DFT results

| Compound | Space group | Functional | Remark | Mixing energy relative to Tl2Ga2SeTe3 and Tl2Ga2SeS3 in the Pma2 structure [meV per atom] |
|---|---|---|---|---|
| monoclinic ordered TlGaSe0.5Te0.25S1.25 | Pm, No. 6 | PET-OMAD-S (machine-learned potential) | doubtful: the cell and its end members may not have kept one structure | 8.666 |